Calculated properties

1. BaH2S2 (space group Cmc21): r2SCAN+rVV10 net magnetic moment μ 0.00 μ_B/atom
2. HfNiBi (space group P63mc): r²SCAN net magnetic moment μ 0.00 μ_B/atom
3. GaSeCl (space group P3m1): HSE06+D3 net magnetic moment μ 0.00 μ_B/atom
4. BaAuP (space group P213): r2SCAN+rVV10 net magnetic moment μ 0.00 μ_B/atom
5. Cd2P3I (space group C2/c): r2SCAN+rVV10 net magnetic moment μ 0.00 μ_B/atom
6. TiIrP (space group F-43m): vdW-DF3-opt2 net magnetic moment μ 0.00 μ_B/atom
7. SrBeAsH (space group P4/nmm): r²SCAN net magnetic moment μ 0.00 μ_B/atom
8. Rb6ZnTe4 (space group P63mc): r2SCAN+rVV10 net magnetic moment μ 0.00 μ_B/atom
9. ScCrSe2S (space group P-1): r²SCAN net magnetic moment μ 0.60 μ_B/atom
10. Ti4N3H (space group Pm-3m): r²SCAN net magnetic moment μ 0.00 μ_B/atom
11. SrAg2GeSe4 (space group I222): r2SCAN+rVV10 net magnetic moment μ 0.00 μ_B/atom
12. CsTiF5 (space group P4/mmm): PBEsol net magnetic moment μ 0.00 μ_B/atom